When rhombohedral Fe<sub>2</sub>Co<sub>4</sub>InSi in R-3m, #166 (+1% equibiaxial strain in (0001)) is calculated with DFT-PBE, the out-of-plane strain normal to (0001) is -0.792 %. When hexagonal CoNi<sub>4</sub>Cu<sub>5</sub> in P-6m2, #187 is calculated with DFT-PBEsol, the unit cell dimension a is 2.466 Å, the lattice constant c is 20.55 Å, the crystallographic density D<sub>x</sub> is 9.384 g/cm3, the average distance from each atom to its closest neighbor is 2.466 Å, the minimum first-shell coordination distance d<sub>min</sub> of Co is 2.466 Å and the longest Co–X distance (X = first-shell neighbor) is 2.517 Å. We ran PBEsol0 on trigonal ordered GaAs<sub>0.5</sub>Sb<sub>0.5</sub> in P3m1, #156 (remark: doubtful: the run may have ended in a false, metastable or unconverged electronic or spin state) and found that its theoretical minimum direct energy gap is 0.702 eV. In the lab, GaAs0.5Sb0.5 (alloy, F-43m) shows a band gap of 0.81 eV. We ran GW (G₀W₀@PBE) on cubic ZrO2 in Fm-3m and found that its theoretical E<sub>g</sub> is 4.78 eV. As measured, it has a band gap of 5.8 eV (cubic fluorite, indirect).